When lutetium-doped wurtzite AlN (33.3% of cation sites) ((0001) film, +2% biaxial strain, Al₃₂Lu₁₆N₄₈ SQS cell, homogeneous polarization switching via the h-BN-like structure) is calculated with PBEsol (remark: not checked against measurements), the activation barrier for ferroelectric switching is 167.8 meV per formula unit, the energy of the switched state referenced to the as-built state, dopants staying on the same sites is 1.5 meV per formula unit and the ½ΔP on switching, c-axis component is 94.6 μC cm⁻².
When the Si self-interstitial in diplatinum silicide (space group I4/mmm) is calculated with PBEsol (remark: not checked against measurements), the effective formation energy at 300 °C and exact stoichiometry is 2.73 eV.
When the formation of adsorbed Cp and SiH₃ from adsorbed cyclo[CH(SiH₃)CHCHCHCH] on silicon-terminated C49-TiSi₂(021) (axis convention a < c < b) is calculated with rev-vdW-DF2 (remark: the barrier may be too low, as DFT didn't follow the whole path), the Si-C bond length in the transition state (breaking bond) is 2.77 Å, the magnitude of the imaginary vibrational wavenumber at the saddle point, slab kept rigid is 222 1/cm, the Q_ads^TS (Bader, net) is -2.17 e and the ZPE correction to the forward barrier is -0.08 eV.
When the gas-phase dissociative electron attachment e⁻ + TiF4(OMe2) → TiF3(OMe2) + F⁻ is calculated with r²SCAN-D4//ωB97X-D3(BJ) (remark: not checked against measurements), the thermochemical threshold Eth(0 K) is 2.64 eV.
We ran optB88-vdW//rev-vdW-DF2 on the reaction CoF2* → CoF* + F* on Co/Si-terminated CoSi(100) (remark: the same calculation in rev-vdW-DF2 missed its lab check; no saddle, as the path falls straight to the products) and found that its maximum energy along the proposed reaction path, relative to the adsorbed reactant is 0.00 eV.
When the complex formed by substitutional B on the C site and substitutional B on the C site in 3C-carborundum (space group F4̄3m) (lowest formation energy configuration for each q) is calculated with DD-r²SCAN (remark: not checked against measurements), the ε(+/0) − Ev is 0.25 eV, the shift per unit pressure of the (+1/0) defect level measured from the valence band edge, ET − EV is 0 meV/GPa and the rate of change with pressure of EC − ET for the (+1/0) level is -2 meV/GPa.
We ran r²SCAN+rVV10 on a free-standing HfO₂ slab (parent phase: polar orthorhombic Pca21, orientation: (111), cation layers: 5) (polarization along c, fluorine substituted for oxygen 2:1 on both surfaces, 4 O replaced per surface per 45 Å² cell) (remark: not checked against measurements; the k-mesh can miss a band edge) and found that its electron affinity (EA) based on the bulk conduction band edge, on the face with positive polarisation charge is 3.64 eV and its electron affinity χ of the negatively poled surface, referenced to the bulk conduction band minimum is 5.02 eV.
We ran rev-vdW-DF2 on F adatom on Mo(110) already carrying 8.9 C atoms/nm² (1.12 nm² of surface per periodic cell) (remark: the surface itself rearranges; the layer rearranges into a lower form than its reference; the layer has a lower arrangement that the search missed; may include a further rebuilding of the surface) and found that its shortest interfacial F–Mo bond, adsorbate F to surface Mo is 1.87 Å.
When the etch reaction MgCl2(s) + NH3(g) → MgCl2(NH3)(g) of MgCl₂ (bulk) (space group R-3m) is calculated with RPBE//r²SCAN+rVV10 (remark: only r2SCAN+rVV10 has a lab check's verdict), the overall reaction energy per atom removed is 0.48 eV.
When the reaction Hf(NMe2)* + F* + Ga(NMe2)3(g) → Hf(NMe2)2* + GaF(NMe2)2(g) at a top Hf atom (originally bonded to 6 F) on amorphous-phase HfF₄ (simulation cell with a 1.39 nm² cross-section parallel to the surface) is calculated with r²SCAN+rVV10 (remark: not checked against measurements; one site of one small amorphous model), the reaction energy of the ligand's uptake is 0.44 eV.
When the reaction Hf(MeCp)2Me(OMe) → Hf(MeCp)2(OMe)* + Me* (Hf(MeCp)2Me(OMe) = methoxo(methyl)bis(methylcyclopentadienyl)hafnium) at a full inhibitor layer of butylphosphonic acid (bound by BuPO3H2 → PC4H10O3* + ½ H2; 5.7 per nm²) on clean Ru(0001) surface (in-plane cell area 1.57 nm², pressure of the gas 10 Pa) is calculated with transition-state theory on r²SCAN+rVV10 (remark: not checked against measurements; a surface atom is drawn up, over an unknown barrier; from a constrained structure, not a true saddle; the final products' energy is unknown; the reference layer relaxed to a lower form; the top may be a constrained point on the way into the layer; with estimated vibrations), the log10 of the net rate per site in s⁻¹ at 150 °C, for this reaction in the absence of competing ones is -83.7, the log10 of the net rate per site in s⁻¹ at 250 °C, for this reaction in the absence of competing ones is -68.6 and the log10 of the net rate per site in s⁻¹ at 350 °C, for this reaction in the absence of competing ones is -58.3.
We ran LDA on polar orthorhombic (Pca21) ZrO2 with Ca on 3.12% of the cation sites and compensating vacancies on 1.56% of the O sites ((111) film at +3% biaxial strain, one quasi-random Zr31CaO63 cell, single domain, axis 1 the long one and 3 along the polarization as counted from fluorite) (remark: not checked against measurements) and found that its elastic constant C44 is 64 GPa, its elastic constant C55 is 43 GPa and its elastic constant C66 is 75 GPa.
We ran r²SCAN+rVV10 on an O vacancy near the interface of amorphous HfO2 on monolayer WS2 (4.2 Å into the amorphous HfO2 from interface 1, at a site bonded to 3 Hf) (remark: one site in one model; a lower structure may be missing; the same calculation in HSE06 missed its lab check) and found that its disproportionation energy U_eff for 2 D^q → D^(q+1) + D^(q−1), q = +1 is 0.07 eV.
When B substituting for Si at the Σ5 (310)[001] symmetric tilt grain boundary in fluorite CoSi2 (1.12 at/nm² of solute) is calculated with PBEsol + Landauer transport (remark: the same calculation in r2SCAN missed its lab check on pure metals' clean boundaries; a lower structure may exist; may not be converged), the ΔγGB (specific resistance change from the clean GB) is 0.31 fΩ m², the areal resistance is 2.54 fΩ m², the electron reflection coefficient R (mean) is 67.2 % and the Landauer conductance per unit area is 0.2649 ×10¹⁵ S/m².
We ran r²SCAN + Boltzmann transport with a constant mean free path on Pd5HgAs (space group P4/mmm) (r2SCAN structure) (remark: this method missed its lab check) and found that its apparent carrier concentration from the magnitude of the mean Hall coefficient at 295 K is 3.61 ×10²² cm⁻³ and its ratio of Hall mobility to mean free path (in nm) at 295 K is 1.26 cm²/Vs.
We ran r²SCAN+rVV10 on the reaction InCl3(g) → InCl2* + Cl* (dissociative adsorption; the two halves go to neighbouring atoms of two dimers in one row) at whichever two nearby dimer atoms give the lowest path (bare Si and bare Si) on clean Si(001)-(2×1) (cell cross-section 2.36 nm² parallel to the surface) (remark: this method missed its lab check on barriers; a barrierless path may exist; a higher saddle may lie on the way; a lower path may exist; a spin crossing wasn't calculated; a state with two lone dangling bonds may have a lower, spin-polarized form; other bonds change too; the path was followed in a higher electronic state; the saddle covers only a later part of the step; the saddle may be that of another motion) and found that its activation barrier from the start of the path is 0.04 eV, its saddle-point energy relative to the separated reactants is -3.05 eV and its reverse activation energy is 0.74 eV.
When the etch step *OH + *OH → *O + H2O(g) (H2O forming from OH and a neighbouring OH; once the site has reacted with 2 HCl) on bare NiO(100) (1.38 nm² cell) is calculated with transition-state theory on ωB97M-V//r²SCAN+rVV10 (remark: not checked against measurements; no Hubbard U; the initial surface may have a lower form), the log10 k for crossing the barrier at 25 °C (k in s⁻¹) is -22.4, the log10 k for crossing the barrier at 250 °C (k in s⁻¹) is -7.1 and the log10 k for crossing the barrier at 600 °C (k in s⁻¹) is 1.0.
We ran HSE06 on r²SCAN geometries on an O atom (of a hydroxyl; neighbours Zn at 2.01 Å (which has 4 O), Zn at 2.12 Å (4 O), In at 2.34 Å (5 O); H at 0.972 Å; 0.97 Å from the defect) at interstitial H (charge -1; as a hydroxyl; nearest metals Zn at 2.4 Å, Zn at 2.6 Å, In at 2.7 Å, In at 2.7 Å and Zn at 2.8 Å) in amorphous In-Ga-Zn oxide (In:Ga:Zn = 2:1:3) (remark: such values missed their lab check; a learned potential made the glass; it may ionize in a larger cell; metals trap two of the electrons, and in HSE06 such forms are almost never as stable as charge +1; includes a lasting rearrangement of the glass) and found that its ¹⁷O quadrupolar coupling constant C_Q is -5.58 MHz and its ηQ is 0.44.
We ran one-shot HSE06 on r²SCAN+rVV10 orbitals and geometries on a free-standing (0001) film of 2 cation layers cut from wurtzite (P63mc) AlN (2×2 cell, with 3 × (OH⁻ added on the positive face and H⁺ added on the negative face) per 33 Å² cell, faces named by its polarization as cut) (remark: not checked against measurements; the film left that phase as it relaxed, and what it became depends on the search; the phase may yet survive in DFT; rough, as the bare film leaves this phase) and found that its reaction energy relative to the bare film per pair of charges added to the surfaces, with uptake of H₂O (negative if favorable) is -2.043 eV.
We ran BEEF-vdW on rev-vdW-DF2 geometries on an ordered monolayer of the carboxylic acid C3H6O2 (R-COOH → RCOO* + H*, R = ethyl, H* on a surface anion) on bare monoclinic WO3(001) (1.84 molecules per nm², 1 per cell) (remark: not checked against measurements; protons moved, so the layer isn't quite the equation's product) and found that its monolayer formation energy per molecule from the uncoated substrate and the vapor (negative values favorable) is -0.98 eV.
We ran r²SCAN+rVV10//rev-vdW-DF2 on the reaction CH3CH2CHC* → CH3CHCHC* + H* on Rh(111) (remark: the same calculation in rev-vdW-DF2 missed its lab check; the slab's lower magnetic state isn't used) and found that its barrier height from the adsorbed reactant to the transition state is 0.73 eV.
When the gas-phase dissociative ionization e⁻ + BCl3(NHMe2) → BCl2(NHMe2)⁺ + Cl + 2 e⁻ is calculated with CCSD(T)//ωB97X-D3(BJ) (remark: not checked against measurements), the thermochemical threshold Eth(0 K) is 10.20 eV.
We ran r²SCAN with semicore states on an O atom (bonded to 1 In, 1 Ga and 2 Zn at 1.94 to 2.15 Å) in a-InGaZnO₄ (cooling rate 3 K/ps) (quenched structure 3, no defects) (remark: such values missed their lab check; a learned potential made the glass) and found that its ¹⁷O quadrupolar coupling constant C_Q is 2.83 MHz.
When an F atom (in ClF; bonded to Cl) of reacted ClF3 (split into ClFO (with O from the slab, with no bond to the surface) and 2 × F (on Si)) on dehydrated a-SiO₂ (strained, exposed Si sites, 1.4 free OH nm⁻²) (coverage 0.69 × 10¹⁴ cm⁻²) is calculated with r²SCAN on r²SCAN+rVV10 geometries (remark: one small patch, and a learned potential made the glass; the surface is metastable, as it has a lower form; other products may be lower; less sure, as electrons probably drifted into a level that the hole pulls down), the Bader charge of F with the core hole (hole charge included) is 0.12 e and the ΔN_Bader of the adsorbate (core-hole state minus ground state, overestimates charge transfer) is 0.36.